Co2Pr2Si2I (C2/c); DFT-r2SCAN (remark: 4f moments left out; the magnetic order is undecided); maximum on-site magnetic moment: 0.64 Bohr magnetons; μ_0M: 0.00 T; magnitude of the spin polarization at the Fermi level: 0.0 %; E(lowest non-FM order) − E(FM): -4 meV per magnetic atom
200 nm grain size Al–0.15% Y with Σ5(310) CSL boundaries; PBE saddle and defect formation energies; GB self-diffusion activation energy (solute-covered boundary): 1.05 eV
tetragonal LiBO2; DFT-r2SCAN; D_calc: 2.90 g cm⁻³; signed distance to the hull of all other phases (positive above): -25 meV atom⁻¹; cohesive energy: 5.92 eV per atom [experiment: LiBO2 (P21/c): density 2.18 g/cm³]
40% GaP-alloyed GaAs (dopant: Be at 10^17.9/cm³, T_growth: 1000 °C, anion share: 0.5, hydrogen pressure during growth: 10^0 bar); VASP (PBEsol with hybrid band edges) (remark: in holes, at the solubility limit); log₁₀ of the upper limit on doping in cm⁻³: 19.87
ZnNiDy (P-62m); DFT-r2SCAN (remark: 4f moments left out); magnetization M: 0.0 μB/atom
40% MoS2-alloyed WS2:Nb (N_Nb = 10^20.52 cm⁻³, T_growth = 1100 °C, anion share = 0.8); HSE06 defect energies with mass action; log₁₀ of the hole density in cm⁻³: 20.52; log₁₀ of the solubility C_sol in cm⁻³: 20.65; solute supersaturation Δμ: -0.0926 eV
PtAc (Pm-3m); DFT-PBE; volume per atom: 27 A^3/atom
Ag4Ba3S5 (P6_3/mmc); r2SCAN+rVV10; D_calc: 5.54 g cm⁻³; signed distance to the hull of all other phases (positive above): 22 meV atom⁻¹; cohesive energy: 4.17 eV per atom
(0001) GaPtSi surface (R-3m); PET-MAD, on a structure that it relaxed and DFT didn't; energy of adsorption of COOH from a machine-learning force field (MLFF) at the MLFF-relaxed geometry: -0.49 eV; energy of adsorption of HCOO from a machine-learning force field (MLFF) at the MLFF-relaxed geometry: -1.44 eV; ΔE_ads(COOH) − ΔE_ads(HCOO) (MLIP energies, MLIP-optimized structure): 0.95 eV
LaOBr (P4/nmm); DFT-r2SCAN; E_f: -3.3 eV per atom
PdBaAs (P6_3/mmc); r2SCAN+rVV10; E_f: -1.1 eV per atom
Au2CaO4 (I4_1/a); r2SCAN+rVV10; D_calc: 9.24 g cm⁻³; signed distance to the hull of all other phases (positive above): -219 meV atom⁻¹; cohesive energy: 4.31 eV per atom
(001) LaTlOF2 surface (P4/nmm); HSE06, with the vacuum from r2SCAN+rVV10; ionisation energy calculated with HSE06: 5.41 eV; electron affinity χ calculated with HSE06: 1.88 eV
SnLi4S4 (I-42m); r2SCAN+rVV10; magnetization M: 0.0 μB/atom
Na4CO4 (P-1); DFT-r2SCAN; magnetization M: 0.0 μB/atom
CsCl-type PdLu; DFT-r2SCAN; D_calc: 11.72 g cm⁻³; signed distance to the hull of all other phases (positive above): 7 meV atom⁻¹; cohesive energy: 5.16 eV per atom; electronic DOS g(E_F): 0.52 per eV per atom